Simulation summary

formula	system	theory	remark	Hirshfeld-partitioned spin magnetization on Au [Bohr magnetons]	N↑ − N↓ [Bohr magnetons]
Au adatom on free-standing graphene with a divacancy	at its landing site	r2SCAN+rVV10	the spin state depends on the k-mesh	0.07	1